Computed values

With DD-r2SCAN, we obtain for P on Ga's site in zinc-blende GaP (F-43m) (net spin 1 μB at charge +1 and 0 μB at charge 0) (remark: one vibration describes it poorly; from an extrapolated curve; such values missed their lab check) a HR factor, q = +1, starting at the q = 0 geometry of 56.

With r²SCAN, we obtain for Ar in an interstitial position (Ar_i) in tausonite (SrTiO3) (remark: the guest may have taken a host atom's site) a Q_Bader(Ar), q = 0 of -0.04 e.

Calculations on a parallel bilayer of MgCl2 midway between AbC AbC and AbC BcA stacking (sites lettered from the bottom, anions in capitals) with optB86b-vdW (remark: not checked against measurements) yield a ΔE relative to AbC AbC stacking of 10.36 meV per unit cell and a van der Waals gap (distance between facing atomic planes) of 3.184 Å.

With HSE06 (relaxed in HSE06), we obtain for F interstitial in amorphous In-Ga-Zn-O (In:Ga:Zn = 1:2:1) (mean over sites) (remark: a learned potential made the glass; not checked against measurements; a lower hop is often missed; one hop doesn't show how mobile it is) a lowest Em for one F hop, q = -1 of 0.92 eV.

With r²SCAN, we obtain for diffusion of the pair of substitutional Cl and a vacancy on Ni sites along the Σ5 (310)[001] symmetric tilt grain boundary in CsCl-type NiAl (remark: not checked against measurements) a defect formation energy at the boundary minus that of the same defect in bulk NiAl of -2.27 eV.

With ωB97M-V/SMD//B3LYP-D4, we obtain for the second intermediate in the aqueous cleavage of the Si-H bond of Si(SiH3)2F-H (a cluster model of silicon) by NH2O⁻ (3 further explicit waters, etchant at 1 mol/L, associative path; at this point: adduct) a WBI of the Si–H bond to the leaving group of 0.76, a q_IAO(central Si) of 0.97 e and a q_IAO(leaving H) of -0.28 e.

With r2SCAN with semicore states, we obtain for an O atom (bonded to 2 In and 1 Ga at 1.86 to 2.07 Å) in indium gallium oxide (amorphous, 2 In per 1 Ga) (defect-free, quenched sample 8) (remark: such values missed their lab check; a learned potential made the glass) a ¹⁷O quadrupolar coupling constant C_Q of 5.41 MHz.

With r2SCAN+rVV10, we obtain for the band of the symmetric N-H stretch of weakly hydrogen-bonded NH2 bonded to N (mixed with the N-H stretch of NH bonded to Mo and N; one mode per cell) at the reacting site after the step O-MoCl4* + N2H4 → O-MoCl3(NHNH2)* + HCl (earlier: MoCl5 binds at O-H and loses Cl as HCl) on SiO2(101) (α-cristobalite, 4.9 single silanols/nm²) (1.6 nm² cell) (remark: such values missed their lab check in r2SCAN+rVV10; the product may have lower forms) a harmonic frequency of 3427 cm-1 and a harmonic band position after H → D exchange of 2474 cm-1.

Calculations on cubic BN (F-43m) doped with O on 3.12% of the N sites (2.7×10²¹ cm⁻³) (periodic array of neutral dopants, at the undoped r2SCAN lattice, no spin-orbit coupling) with TASK on r2SCAN geometries (remark: the same calculation in HSE06 missed its lab check; the mass is rough, as the band is strongly mixed) yield an optical effective mass of the conduction electrons of 0.432 m_0 and an unscreened free-carrier plasma energy of 2.91 eV.

With r2SCAN+rVV10 on rescaled rev-vdW-DF2 geometries, we obtain for a single Sc_Si substitution 0.3 Å below the Si-terminated (021) surface of C49-TiSi2 (axes a < c < b) (remark: the same calculation in rev-vdW-DF2 missed its lab check on pure metals; the real surface would probably be partly covered by its own adatoms) a substitution energy of Sc for Si relative to bulk Sc and bulk Si of -0.39 eV and an E_segr from a like site at 5.1 Å depth to this site (negative if exothermic) of -1.83 eV.

With GGA-PBEsol, we obtain for the band of the antisymmetric Si-C stretch of CH3 bonded to Si (mixed with the rock of CH3 bonded to Si; the lower in wavenumber of 2 such; one mode per cell) at the reacting site after the step SiMe3(NMe2) → SiMe3* + NMe2* on clean GaN(10-10) (1.0 nm² cell) (remark: the product may have lower forms) a harmonic frequency of 621 cm-1.

With HSE, we obtain for an O vacancy with added 2 H near the interface of amorphous SiO2 on amorphous InGaZnO4 (5.6 Å into the amorphous SiO2 from interface 2) (remark: one site in one model; shallow levels aren't counted; the passivant doesn't stay bonded at the defect; includes a wider rearrangement of the stack; its depth differs with its charge) a Fermi-level-independent charge state in the band gap of amorphous InGaZnO4 of 4 e.

With transition-state theory on RPBE//r2SCAN+rVV10, we obtain for the reaction Et* + H* → C2H6 (ligand's removal by adsorbed hydrogen; following C2H6 → Et* + H*) on pristine Ta(110) surface (1.23 nm² cell) (remark: not checked against measurements) a common logarithm of the reaction rate constant over the barrier (s⁻¹) at T = 100 °C of -9.0, a common logarithm of the reaction rate constant over the barrier (s⁻¹) at T = 200 °C of -4.1, a common logarithm of the reaction rate constant over the barrier (s⁻¹) at T = 300 °C of -1.0 and a common logarithm of the reaction rate constant over the barrier (s⁻¹) at T = 400 °C of 1.2.

With transition-state theory on r2SCAN+rVV10 with PBEsol's prefactor, we obtain for an isolated W adatom on Mo(110) with 25% Cr in the top layer (remark: not checked against measurements; the added element's arrangement is assumed; the prefactor is assumed, and may be tenfold off) an exchange rate per path with a surface atom at 25 °C of 5.4e-24 s⁻¹, an exchange rate per path with a surface atom at 100 °C of 7.4e-17 s⁻¹, an exchange rate per path with a surface atom at 250 °C of 1e-08 s⁻¹ and an exchange rate per path with a surface atom at 400 °C of 0.00032 s⁻¹.

With RPBE//rev-vdW-DF2, we obtain for the reaction Co(iPr-dad)2* → Co(CH3CH(CH3)NCHCNCH(CH3)CH3)(iPr-dad)* + H* on Si-terminated CoSi2(111) precovered with 5.4 Cl per nm² (1.49 nm² cell, iPr-dad: 1,4-diisopropyl-1,4-diazabutadiene) (remark: the barrier may be too high, as the path starts above the reactants' lowest state; any barrier to entering the layer is left out) a transition-state level on the energy profile, with the gas-phase reactant as zero of 1.21 eV.

Calculations on a Pd dopant on a Ta site (Pd_Ta) in B-Ta2O5 with r2SCAN with HSE06 band edges yield a zero-phonon line for hole capture in charge state -2 of 2.71 eV, a Franck–Condon shift for hole capture at charge -2 of 0.94 eV, a mean energy of the phonons coupled to hole capture by a centre of charge -2 of 73 meV, a lower-bound estimate of the Huang–Rhys parameter S for hole trapping in charge state -2 of 12.8, a classical hole capture barrier (q = -2) of 0.84 eV and an emission FWHM at 300 K for hole capture in charge state -2 of 0.65 eV.

Calculations on the H-transfer step from adsorbed CHCCHC to the Ir(100) surface, CHCCHC* → CCHCC* + H* with rev-vdW-DF2 (remark: this method missed its lab check) yield an energy barrier for the surface reaction from the adsorbed initial state of 1.05 eV.

With PBEsol on HSE06 geometries, we obtain for a vanadium dopant on a Ge site in rutile GeO2 (#136) (charge -1, spin 1, about D2h symmetry, nucleus: O with 3 Ge at 1.87 to 1.92 Å, 3.94 Å from the atom with the most spin, mean of 8 alike) a ¹⁷O Fermi contact term of -1.39 MHz, an anisotropic ¹⁷O hyperfine coupling constant b (A∥ = a + 2b) of -0.17 MHz, an e²qQ/h for ¹⁷O of 7.73 MHz and a ∫(ρ↑ − ρ↓) dV over the atom's Voronoi cell of 0.001 electrons.

With LAK on r2SCAN geometries, we obtain for the 36 Zn atoms in gallium zinc oxide (amorphous, 1 Ga per 1 Zn) (defect-free, quenched sample 8) (remark: such values missed their lab check; a learned potential made the glass) an average absolute nuclear quadrupole coupling constant C_Q of ⁶⁷Zn across all sites of 21.5 MHz, a mean zinc-67 quadrupolar coupling magnitude C_Q for the 29 atoms with 4 oxygen nearest neighbours of 21.6 MHz and a mean zinc-67 quadrupolar coupling magnitude C_Q for the 7 atoms with 5 oxygen nearest neighbours of 21.1 MHz.

With ωB97M-V without VV10//ωB97X-D3(BJ), we obtain for gaseous IrCp(NCMe) (name: (acetonitrile)(cyclopentadienyl)iridium) (remark: not checked against measurements) an electronic contribution to the mean static polarizability of 17.6 Å³.

Calculations on a Fe dopant on a Ga site adjacent to a Zn dopant on a Ga site (Fe_Ga–Zn_Ga) in beta-Ga2O3 (#12) (charge 0, spin 2, on the Ga site with 4 O at a mean 1.84 Å and the Ga site with 6 O at a mean 2.00 Å, about C1 symmetry, nucleus: O with 2 Ga at 1.85 to 1.94 Å and 1 Fe at 1.96 Å, 1.96 Å from the atom with the most spin) with HSE yield a ¹⁷O Fermi contact term of -17.9 MHz, an anisotropic ¹⁷O hyperfine coupling constant b (A∥ = a + 2b) of -3.16 MHz, an e²qQ/h for ¹⁷O of 4.66 MHz, an EFG asymmetry parameter η of 0.34, a ∫(ρ↑ − ρ↓) dV over the atom's Voronoi cell of 0.146 electrons and a net s-electron spin within the atom's projector augmented-wave sphere of 0.009 electrons.

Calculations on a Cd dopant on a Si site (Cd_Si) in 4H-SiC (#186) (4H polytype, charge -1, spin 1/2, on the hexagonal site of Si, about C1 symmetry, nucleus: Si with 4 C at 1.84 to 1.89 Å, 1.84 Å from the atom with the most spin, mean of 2 alike) with DD-PBE0 on HSE06 geometries yield a ∫(ρ↑ − ρ↓) dV over the atom's Voronoi cell of 0.003 electrons.

With DD-PBE0 on HSE06 geometries, we obtain for a Li dopant on an Al site adjacent to a Sc dopant on an Al site (Li_Al–Sc_Al) in wurtzite AlN (#186) (charge -1, spin 1/2, about Cs symmetry, nucleus: Al with 4 N at 1.88 to 1.91 Å, 2.92 Å from the atom with the most spin) (remark: the isotropic part lacks core polarization) an isotropic component of the aluminum-27 hyperfine interaction of 7.54 MHz and a ²⁷Al anisotropic hyperfine constant b (A∥ = a + 2b) of 0.35 MHz.

Calculations on Mn on B's site in BN (F-43m) (net spin 4 μB at charge 0 and 5 μB at charge -1) with HISS yield a ΔQ (0/-1) of 0.65 amu^½ Å and a maximum ionic displacement between the 0 and -1 charge states of 0.07 Å.

Calculations on the adsorbed product of the step H2O → OH* + H* (H2O dissociates at a bond to H) on W(110)-(2×1)-O (θ = 1/2, 3-fold hollow sites) (coverage 0.88 per nm²) with r2SCAN on r2SCAN+rVV10 geometries (remark: the product may have lower forms) yield a work function (WF) of the surface with the adsorbed species of 4.79 eV.

With r2SCAN+rVV10, we obtain for wurtzite GaN with Zn on 16.7% of the cation sites and Hf on 16.7% of the cation sites ((0001) film at -2% biaxial strain, one quasi-random Ga32Zn8Hf8N48 cell, uniform polarization reversal through the layered hexagonal structure) a mean anion–cation relative displacement of 1.336 Å and an effective anion charge averaged over the switching path of -2.91 e.

With r2SCAN with HSE06 band edges, we obtain for Pt in an interstitial position (Pt_i) in cubic Ca1 F2 (#225) (remark: a lower state may be missing; spin-orbit coupling matters here, and is left out; less sure for a partly filled d or f shell; the host's gap may be too narrow) a (+/0) defect level above the top of the valence band of 4.71 eV, a (+/0) defect level below the bottom of the conduction band of 4.73 eV, a (0/2-) defect level above the top of the valence band of 6.41 eV and a (0/2-) defect level below the bottom of the conduction band of 3.04 eV.

With r²SCAN, we obtain for an Al dopant on a Sc site adjacent to a F dopant on an O site (Al_Sc–F_O) in cubic Sc2O3 (#206) (charge -1, on the Sc site with 6 O at 2.12 Å, atom: Sc with 5 O at 2.06 to 2.31 Å and 1 F at 2.19 Å, 2.2 Å from the defect) a net Bader charge on Sc in the ground state of 1.68 e and a change in Sc Bader charge relative to the perfect crystal of -0.39 e.

Calculations on a recoiling O atom in InGaZnO4 (layered, Ga/Zn-ordered structure, axes b < a < c, bonded to 2 Ga and 2 Zn, 182-atom cell at 0 K, kicked along [0.73 1 0.09], 38° from pointing at a bonded neighbour, on a line that passes 0.5 Å from the O atom 3.2 Å ahead, one trajectory after a recoil of 15.7 eV) with HSE06 on r2SCAN geometries (remark: not checked against measurements; may be off, as a trajectory didn't conserve energy well; may depend on the k-points and the cell's size) yield a max. PE over trajectory frames (perfect lattice taken as zero) of 12.56 eV.

Calculations on a Re dopant on a Si site (Re_Si) in beta-Si3N4 (#176) (charge 0, spin 1/2, about Cs symmetry, nucleus: Si with 4 N at 1.72 to 1.74 Å, 3.31 Å from the atom with the most spin, mean of 2 alike) with DD-PBE0 on HSE06 geometries yield a ∫(ρ↑ − ρ↓) dV over the atom's Voronoi cell of 0.008 electrons.

With HSE06 ΔSCF on r2SCAN geometries, we obtain for an O atom (neighbours Ga at 1.85 Å (which has 4 O), Zn at 1.92 Å (5 O), In at 2.17 Å (6 O)) in amorphous 4:1:1 indium-gallium-zinc oxide (defect-free, quenched sample 6) (remark: not checked against measurements; a learned potential made the glass) an O 1s binding energy relative to the average for oxygen in the defect-free film of 0.36 eV.

With r2SCAN+rVV10//rev-vdW-DF2, we obtain for the reaction HfI* → Hf* + I* on Hf/N-terminated HfN(100) (remark: this method puts whole depositions too far uphill) a reaction energy relative to isolated adsorbed species, without coadsorbate interactions of 0.48 eV.